First-principles data

Within GGA-PBEsol, monoclinic Co3Ir2Si5 [C2/m, #12] (+1.6% [100] uniaxial strain) is found to have a mean atomic volume of 12 Å^3/atom.